With DFT (PBEsol), we obtain for the point defect Al_Si (5-fold site) in AuSrSi3 in I4mm, tetragonal (1/15 substitution) a substitution energy of 0.08 eV.
Calculations on a 2D sheet of 1T-PtSSe (1 ML) with DFT (PBEsol) (remark: doubtful) yield an E_vac − E_CBM of 4.85 eV.
With DFT (PBEsol), we obtain for Al6MoTi in P4/mmm, tetragonal (ε_biaxial = -1.2%, strain plane (001)) a unit-cell parameter a of 3.745 Å and a c-axis lattice parameter of 8.459 Å.
With DFT (PBEsol), we obtain for the point defect Ni_Ti in TiSnBa2O6 in Fm-3m, cubic (1/4 substitution) a substitution energy of 9.01 eV.
Calculations on the (11-20) facet of AlGa2P3 in P3m1, trigonal (5.8 Å thin film) with DFT (PBEsol) yield an E_vac − E_CBM of 5.15 eV.
With DFT (PBE), we obtain for WMoN2 in Pmn21 a DOS within ~0.4 eV of EF of 0.362 states/eV per atom.
Calculations on Mo2GeSi3 in Amm2, orthorhombic with DFT-LDA yield a DOS within ~0.4 eV of EF of 0.156 states/eV per atom.
With r2SCAN meta-GGA, we obtain for the (1 0 0) facet of Si3C2Ge in I-4m2, tetragonal (6.5 Å thin film) a DOS within ~0.2 eV of EF of 0.180 states/eV per atom.
With DFT (PBEsol), we obtain for AlGaS3 in R3c, rhombohedral a mean electronic dielectric constant ε∞ of 8.928 and an orientationally averaged refractive index in the long-wavelength limit of 2.988.
Calculations on Ga2TeSe in P6_3mc, hexagonal with DFT-LDA (remark: without LO-TO splitting) yield a highest optical phonon frequency at Γ of 296 cm-1.
Calculations on a film with its surfaces parallel to the (111) planes of Fe3Pt (≈8-Å-thick layer) with DFT (PBEsol) yield a WF of 5.03 eV.
Calculations on the point defect P_C in Nb2SC MAX phase (1/8 substitution) with DFT (PBEsol) yield a DOS within ~0.4 eV of EF of 0.487 states/eV per atom.